formula  space group  case  method  remark  result
K-phase YSiO2N  C2/c, no. 15  Zr dopant on an Y site (ZrY), at (0, 0.01, 0.25), Wyckoff 4e, for the growth condition that minimizes the defect's E_f  r2SCAN with HSE06 band edges  By its imaginary polar vibration the perfect crystal would distort at 0 K, and these numbers are for the undistorted form  midgap formation energy 0.35 eV
trigonal Ni3Bi2  P-3m1, no. 164  -  r2SCAN+rVV10  -  energy of exfoliation 37.1 meV/Å^2; layer exfoliation energy (ΔE_exf) 103 meV atom⁻¹; exfoliation energy E_exf referenced to a more stable stacking sequence 40.5 meV/Å^2; single-layer electronic density of states at the Fermi energy 0.61 per eV per atom; work function of the layer 3.64 eV